- MgZnO2 (Pmc21), interstitial K, an ordered alloy, with the pure elements as reservoirs: rev-vdW-DF2 with HSE06 band edges (remark: a lower state may be missing; not checked against measurements) formation energy ΔEf with the Fermi level at the center of the bandgap 2.26 eV, equilibrium charge state for a mid-gap Fermi level 1 e
- shorted KNbO3-based FeCAP (P4mm phase, (001) orientation) with Rh(001) electrodes, 16-cation-plane film with NbO2 bottom and KO top terminations, fcc Rh electrodes matched to the film in-plane lattice, sharp interfaces, single domain, P pointing to the top interface after spontaneously switching from the opposite state, planes counted from the bottom interface: r²SCAN+rVV10 (remark: not checked against measurements) DOS at the Fermi level in cation layer 1 0.13 per eV per cation, DOS at the Fermi level in cation layer 2 0.0038 per eV per cation, DOS at the Fermi level in cation layer 3 0.0063 per eV per cation, DOS at the Fermi level in cation layer 4 0.00013 per eV per cation, DOS at the Fermi level in cation layer 5 0.00047 per eV per cation, DOS at the Fermi level in cation layer 6 6.2e-06 per eV per cation
- rutile GeO2 (P42/mnm), Hg on Ge's site, charge -1, spin 1/2, about D2h symmetry: PBEsol on HSE06 geometries net unpaired spin on all germanium atoms combined 0.00 electrons, net unpaired spin on all mercury atoms combined 0.28 electrons, net unpaired spin on all oxygen atoms combined 0.72 electrons
- Sn segregant at the Ta-terminated Ir(111)/WC-type TaN(0001) coincidence interface, areal solute density 1/1.02 nm⁻², commensurate 16:13 surface cells, θ = 13.9°, ε(TaN) = 2.7%, 2.7%: RPBE (remark: the same calculation in r2SCAN missed its lab check; an idealized interface, with no sites tried inside the TaN; the conductor would break within itself first) change in ideal work of separation per segregant atom, Rice-Wang thermodynamic model, segregant on the TaN fracture surface (negative if embrittling) -1.55 eV
- HfO2 (Pca21), Zr on Hf's site next to a vacancy of O, charge -1, spin 1/2, on the O site with 4 Hf at a mean 2.18 Å, about C1 symmetry, nucleus: Hf with 6 O at 2.05 to 2.22 Å, 3.22 Å from the atom with the most spin: r²SCAN on HSE06 geometries (remark: hardly checked against measurements for such a metal; the electron may be partly the host's own; the orbital term is left out, and may be large; the isotropic part lacks core polarization) Hf-177 isotropic HFCC -3.21 MHz, dipolar ¹⁷⁷Hf hyperfine coupling constant T (A∥ = a_iso + 2T) 4.34 MHz
- wurtzite GaN co-doped with Mg (4.17% of cation sites) and Sn (4.17% of cation sites), σ = 0, single SQS configuration, Ga44Mg2Sn2N48: r²SCAN+rVV10 Bader charge of Mg (average) 1.70 e
- Si0.5Ge0.5(100) with Si–OH and Ge–H on every dimer, alternating sides along the dimer row, Hf atom (bonded to 4 N, and to O of the surface) of intact adsorbed Hf(NMe2)4, adsorbed at a surface density of 0.82 × 10¹⁴ per cm²: r²SCAN on r²SCAN+rVV10 geometries (remark: one random arrangement of the alloy; at best metastable, as a reacted form is lower; less sure, as electrons probably drifted into a level that the hole pulls down) Hf Bader charge (core-hole state, incl. hole charge) 2.38 e, extra electrons in the adsorbate's Bader volumes with the core hole relative to the ground state (overestimate of charge transfer) 0.20
- a shorted capacitor of polar (Pca21) HfO2 (111) between Ru(0001) electrodes, 6 cation planes thick, hcp Ru strained to fit the film, abrupt single-domain model, polarization counted from cubic fluorite, with 1/2 H added for each outermost cation at its top interface: RPBE on r²SCAN+rVV10 geometries (remark: not checked against measurements) shift in the average of the top and bottom electron barriers on switching the polarization from down to up -0.12 eV, energy difference between polarization states (up minus down) -0.14 J m⁻²
- amorphous phase of In-Ga-Zn-O with 2:3:1 cation stoichiometry, nearest metal to an H on metal at interstitial H (charge -1): HSE06 on r²SCAN geometries (remark: such values missed their lab check; a learned potential made the glass; some sites include a lasting rearrangement of the glass; most sites probably have a lower form) site-averaged magnitude of the ⁶⁷Zn NMR quadrupolar coupling C_Q (6 such Zn sites) 22.9 MHz, minimum absolute nuclear quadrupole coupling constant C_Q of zinc-67 among 6 sites where that atom is zinc 8.0 MHz, largest absolute ⁶⁷Zn quadrupole coupling constant C_Q among 6 sites occupied by Zn 43.4 MHz, 1σ spread in the magnitude of C_Q(⁶⁷Zn) across 6 Zn sites 13.2 MHz, magnitude of the ⁶⁷Zn quadrupole coupling constant C_Q (e²qQ/h), mean of 3 sites bonded to 3 O and 1 H 27.2 MHz, magnitude of the ⁶⁷Zn quadrupole coupling constant C_Q (e²qQ/h), mean of 3 sites bonded to 4 O and 1 H 18.5 MHz
- the reaction SiH3CH3* → CH3* + SiH3* on Si-terminated PtSi(011) (axes b < a < c) precovered with 17.7 Pt per nm², 1.58 nm² cell: RPBE//rev-vdW-DF2 (remark: only an estimate, as no saddle converged) Ea,app (from the gas-phase reactant) 1.15 eV
- h-boron nitride, Si_{B}–Be_{B} complex, at the measured lattice, charge -1, spin 1/2, about C1 symmetry, nucleus: N with 3 B at 1.44 to 1.45 Å, 3.17 Å from the atom with the most spin: HSE06 (remark: this charge is never the stable one) principal component of A(¹⁴N) with the smallest absolute value 10.5 MHz, ¹⁴N A-tensor eigenvalue of intermediate magnitude 10.5 MHz, largest-magnitude principal component of the nitrogen-14 hyperfine interaction 18.2 MHz, core polarisation term of the ¹⁴N isotropic HFCC -2.18 MHz
- germanium (Ge), Sb_{Ge}–As_{Ge} complex, charge-state-specific ground-state geometry: DD-r²SCAN (remark: the pair may not be bound) lowest eigenvalue of the elastic dipole tensor in charge state +2, with the Fermi level at the VBM (positive for lattice expansion) 7.5 eV, P2 (principal elastic dipole components ordered P1 ≤ P2 ≤ P3, positive = expansive), q = +2, EF = E_VBM 7.8 eV, largest elastic dipole eigenvalue at charge +2, Fermi energy at the valence-band maximum (positive if the lattice expands) 7.8 eV